When Sc4Au3Ge (space group R-3m) is calculated with DFT (r2SCAN), the atomic volume is 19.3 Å³ per atom.
We ran DFT (PBEsol) on ordered In0.5Ga0.5P (space group Cmmm) and found that its atomic volume is 23.8 Å³ per atom.
We ran SevenNet-0 (machine-learned potential) on U2CoPtSn (space group Pmc21) (remark: doubtful: it relaxed to a cell whose proportions differ from the given one's by over 8%) and found that its atomic volume is 19.5 Å³ per atom.
We ran DFT (r2SCAN) on Y2Mn2ReNiSi4 (space group I-4) and found that its atomic volume is 16.3 Å³ per atom.